DFT results

formula  symmetry  system  theory  E(ε) − E(0) [meV per atom]  average in-plane stress (tensile positive) [GPa]
PZT 50/50  Pmm2  -0.75% biaxial strain in the (001) plane  DFT-PBE  0.491  -0.683